Computed values

Within DFT (PBEsol), Pb3Zn2Se2Te3 [Cm] (remark: doubtful: the gap is so narrow that the bands may be inverted) is found to have a hole mass (harmonic mean over directions) of 0.606 m_e.
Within DFT (PBEsol), AlAsO4 [Cmmm] is found to have a hole mass (harmonic mean over directions) of 1.252 m_e, a shear modulus (Hill average) of 141.7 GPa, a Young's modulus (Hill average) of 350.1 GPa, an energy relative to the I-4 structure of -62.07 meV/atom, a Poisson's ratio (Hill average) of 0.236 and a longitudinal speed of sound in a polycrystal of 9.044 km/s.
Within DFT-LDA, Ga5P4As [I-4m2] is found to have a hole mass (harmonic mean over directions) of 0.176 m_e, a shear modulus (Hill average) of 54.11 GPa, a Young's modulus (Hill average) of 134.3 GPa, an elastic constant C11 of 168.2 GPa and an elastic constant C12 of 30.35 GPa.
Within vdW-DF-cx, Be2ZnCdS4 [Pm] (remark: doubtful) is found to have a hole mass (harmonic mean over directions) of 0.851 m_e.
Within DFT (PBEsol), MgYInSiO6 [R3] is found to have a hole mass (harmonic mean over directions) of 2.473 m_e, a shear modulus (Hill average) of 88.77 GPa, a Young's modulus (Hill average) of 226.3 GPa, a highest zone-centre vibration of the computed cell of 742.9 cm⁻¹, an energy of mixing from MgY2SiO6 and MgIn2SiO6 in the R-3 structure of 12.71 meV/atom and a Poisson's ratio (Hill average) of 0.275.
MgHgZn2Se4 [P3m1] was studied in DFT (PBEsol), where its hole mass (harmonic mean over directions) equals 0.178 m_e, its shear modulus (Hill average) equals 18.66 GPa, its Young's modulus (Hill average) equals 50.31 GPa, its elastic constant C11 equals 80.19 GPa and its elastic constant C12 equals 42.49 GPa.
Within r2SCAN meta-GGA, Mg3Sn3Zn2O8 [P4mm] (remark: doubtful) is found to have a hole mass (harmonic mean over directions) of 3.021 m_e.
CdZn3S2Se2 [P3m1] was studied in M11-L, where its hole mass (harmonic mean over directions) equals 0.405 m_e.
Within r2SCAN meta-GGA, SrCa3S4 [Cmmm] is found to have a hole mass (harmonic mean over directions) of 0.533 m_e.
RbIBr2 [P6_3/mmc] was studied in SCAN (remark: doubtful), where its hole mass (harmonic mean over directions) equals 2.047 m_e.
Within HLE17, YInGa2N4 [I-4] is found to have a hole mass (harmonic mean over directions) of 1.465 m_e.
Within HISS, Na2LiAu3C6 [R32] is found to have a hole mass (harmonic mean over directions) of 0.843 m_e, a shear modulus (Hill average) of 19.65 GPa, a Young's modulus (Hill average) of 50.83 GPa, an elastic constant C11 of 24.51 GPa, an elastic constant C12 of 17.02 GPa and an elastic constant C13 of 0.79 GPa.